PET-OMat-S (machine-learned potential) gives rhombohedral ordered SnS₀.₄Se₀.₄Te₀.₂ (R3m, #160) a volume of 27.5 Å^3/atom.
DFT (LDA) gives cubic Cu1 Ru2 Ta1 (Fm3̄m, #225) a volume of 13.7 Å^3/atom.